DFT (PBEsol) gives Al2LaSi2 (space group Fmmm, no. 69) an atomic volume of 18.8 Å³ per atom. PET-OMat-S (machine-learned potential) gives Fe3Mn3Ni4 (space group P4/mmm, no. 123) an atomic volume of 11.1 Å³ per atom. r2SCAN+SOC gives an ordered Ba0.75Sr0.25(001) slab (space group Cmcm, no. 63) (13.7 Å thick film) (remark: doubtful: it includes the strain energy of another functional's geometry) a specific surface energy of 0.35 J/m2. r2SCAN meta-GGA predicts that neutral V(Rh) (site 1 of 2) in NiRh3 (space group I4/mmm, no. 139) (32 atoms per supercell) has a mean outward NN displacement Δr around the defect of -0.024 Å and a maximum atomic displacement in the host lattice of 0.029 Å. r2SCAN+rVV10 gives a rubidium dopant on a potassium site in potassium ferrite (space group I-42d, No. 122) (1 out of 8) a total spin magnetic moment of the cell of 0.000 μ_B and a maximum local spin moment of 3.633 μ_B. GAM predicts that the (010) surface of GaAl4PAs4 (space group Cm) (6.0 Å film) has an ionization energy of 5.20 eV. r2SCAN meta-GGA predicts that a S2SeY2(010) slab (space group Immm, no. 71) (10.7 Å thick film) has an electron affinity χ of 3.58 eV. PET-OMat-S (machine-learned potential) predicts that Ge3MoZr4 (space group I4/mcm, no. 140) has a C44 of 29.21 GPa, a νH of 0.318, a longitudinal sound velocity vl (polycrystalline) of 5.253 km/s, a polycrystalline transverse sound velocity of 2.717 km/s and an elastic Debye temperature θD of 341.6 K. DFT (PBEsol) gives neutral Sn(As) in AsC2SnTa4 (space group P-6m2, no. 187) (32 atoms per supercell) an average DOS within approximately ±0.4 eV of the Fermi level of 0.396 states/eV per atom. r2SCAN meta-GGA gives a neutral Ta-on-Ir antisite in Ta2NbIr (space group P42/mmc) (32-atom cell) an average DOS within approximately ±0.4 eV of the Fermi level of 0.585 states/eV per atom. optB88-vdW predicts that Pt(Nb) (7-fold site) in Nb5Se4 (space group I4/m, no. 87) (on 1 of 15 sublattice sites) has an average DOS within approximately ±0.4 eV of the Fermi level of 0.518 states/eV per atom. mBEEF gives an AuTa3(110) slab (space group P4/mmm, no. 123) (7.1 Å thick film) a specific surface energy of 2.17 J/m2. r2SCAN-L predicts that Sc(Rh) in PdRhSe3 (space group R-3, no. 148) (on 1 of 6 sublattice sites) has an average DOS within approximately ±0.4 eV of the Fermi level of 0.561 states/eV per atom. DFT (PBEsol) gives Nb2O5 (space group C2/m, no. 12) (remark: doubtful: a label or description may not fit the structure that was computed) an electron band mass of 0.71 m_e. Experiment gives Nb2O5 (phase not stated) an electron mass of 3 m_e (density-of-states). HSE06 hybrid DFT gives a neutral Si-on-Ga antisite in SrCaGaSi (space group Amm2) (28-atom cell) an average DOS within approximately ±0.4 eV of the Fermi level of 0.264 states/eV per atom. r2SCAN meta-GGA predicts that W(Ti) in Hf2InNTi (space group P4/mmm, no. 123) (on 1 of 6 sublattice sites) has a unit-cell parameter a of 4.521 Å, a unit-cell parameter c of 4.067 Å, an average bond length at the dopant site (2 nearest neighbors) of 2.144 Å and a relative change in volume per atom of 0.032 %.